Relaxed structures from a DFT study of the reaction Si3H8* → SiH3SiHSiH3* + H* on Si-terminated NiSi2(111) precovered with 5.2 CH2CHCH2 per nm²

They can include metastable forms and reference structures, such as a clean host or a free molecule. Learned potentials proposed many of the starting structures, and made any amorphous part.

A slab (C18H30Ni36Si72), relaxed in rev-vdW-DF2 with the first 54 atoms held:
156
Lattice="11.5344 0 0 -5.7672 9.9891 0 0 0 32.5" pbc="T T F"
Si 0 2.22 6
Si 3.845 2.22 6
Si 7.69 2.22 6
Si -1.922 5.55 6
Si 1.922 5.55 6
Si 5.767 5.55 6
Si -3.845 8.879 6
Si 0 8.879 6
Si 3.845 8.879 6
Ni 1.922 1.11 6.785
Ni 5.767 1.11 6.785
Ni 9.612 1.11 6.785
Ni 0 4.44 6.785
Ni 3.845 4.44 6.785
Ni 7.69 4.44 6.785
Ni -1.922 7.769 6.785
Ni 1.922 7.769 6.785
Ni 5.767 7.769 6.785
Si 0 0 7.57
Si 3.845 0 7.57
Si 7.69 0 7.57
Si -1.922 3.33 7.57
Si 1.922 3.33 7.57
Si 5.767 3.33 7.57
Si -3.845 6.659 7.57
Si 0 6.659 7.57
Si 3.845 6.659 7.57
Si 1.922 1.11 9.139
Si 5.767 1.11 9.139
Si 9.612 1.11 9.139
Si 0 4.44 9.139
Si 3.845 4.44 9.139
Si 7.69 4.44 9.139
Si -1.922 7.769 9.139
Si 1.922 7.769 9.139
Si 5.767 7.769 9.139
Ni 0 0 9.924
Ni 3.845 0 9.924
Ni 7.69 0 9.924
Ni -1.922 3.33 9.924
Ni 1.922 3.33 9.924
Ni 5.767 3.33 9.924
Ni -3.845 6.659 9.924
Ni 0 6.659 9.924
Ni 3.845 6.659 9.924
Si 0 2.22 10.709
Si 3.845 2.22 10.709
Si 7.69 2.22 10.709
Si -1.922 5.55 10.709
Si 1.922 5.55 10.709
Si 5.767 5.55 10.709
Si -3.845 8.879 10.709
Si 0 8.879 10.709
Si 3.845 8.879 10.709
Si -1.911 3.315 12.285
Si 1.958 3.312 12.281
Si 5.801 3.329 12.301
Si -3.824 6.662 12.29
Si 0.021 6.661 12.288
Si 3.87 6.666 12.289
Si -5.732 9.96 12.281
Si -1.877 9.974 12.298
Si 1.959 9.982 12.303
Ni 0.021 2.191 13.004
Ni 3.88 2.208 13.044
Ni -1.908 5.543 13.033
Ni 1.942 5.542 13.01
Ni 5.79 5.573 13.03
Ni 0.047 8.862 13.049
Ni 3.889 8.872 13.049
Ni 7.721 2.215 13.066
Ni -3.8 8.868 13.055
Si 0.018 4.416 13.721
Si 1.953 1.106 13.809
Si 5.8 1.088 13.825
Si 9.636 1.082 13.847
Si 3.88 4.441 13.792
Si 7.684 4.449 13.809
Si -1.878 7.759 13.841
Si 1.977 7.764 13.859
Si 5.802 7.775 13.901
Si 0.043 2.2 15.395
Si 1.933 5.51 15.387
Si 3.927 2.212 15.506
Si 7.72 2.206 15.54
Si -1.892 5.51 15.468
Si 5.759 5.609 15.51
Si 0.107 8.829 15.534
Si 3.923 8.819 15.532
Si -3.724 8.876 15.477
Ni 0.018 4.395 15.952
Ni 3.856 4.445 16.037
Ni 7.677 4.445 16.047
Ni 1.979 1.125 16.068
Ni 5.822 1.051 16.073
Ni 9.659 1.1 16.107
Ni -1.818 7.718 16.104
Ni 2.018 7.695 16.129
Ni 5.915 7.829 16.206
Si 0.045 0.097 16.861
Si -1.892 3.345 16.884
Si 1.94 3.35 16.86
Si -3.739 6.61 16.916
Si 0.08 6.565 16.928
Si -1.878 9.961 16.948
Si 5.765 3.343 16.953
Si 2.014 9.926 16.969
Si 3.18 6.214 17.536
C 5.847 7.466 18.287
H 5.166 5.487 18.615
C 4.738 6.5 18.607
C 1.877 3.882 18.697
C 0.52 6.109 18.745
C 7.223 6.931 18.701
H 5.641 8.443 18.749
H 4.678 2.242 18.769
C 5.606 2.83 18.844
H 8.285 3.129 18.839
C 9.319 3.51 18.778
C 1.903 5.422 18.819
H -3.405 9.575 18.77
C -2.371 9.958 18.835
C 7.752 0.018 18.906
H 6.413 2.099 18.972
H -2.283 4.58 19.04
H 0.914 9.881 19.146
H 3.306 1.006 19.194
H 8.051 1.034 19.201
H 1.001 3.444 19.198
H 2.772 3.454 19.179
H -0.271 5.483 19.188
H -3.682 7.679 19.194
H 7.173 6.034 19.337
H 0.542 7.054 19.312
H 10.513 1.765 19.397
H 2.52 7.959 19.452
H -1.479 8.063 19.494
H 4.384 6.676 19.642
C -1.342 2.762 19.725
C 2.776 9.003 19.654
H 2.329 5.66 19.815
C -1.547 9.128 19.75
C 5.527 3.703 20.047
H 4.597 4.262 20.188
C 3.729 9.265 20.558
H 9.765 0.298 20.83
C -0.895 9.577 20.83
C -0.949 3.214 20.922
H 7.405 3.24 20.948
C 6.463 3.79 21.003
H 4.845 0.643 21.119
H 4.25 8.461 21.082
H -1.238 4.205 21.284
H -0.301 8.909 21.455
H -0.317 2.613 21.578
H 6.31 4.417 21.883
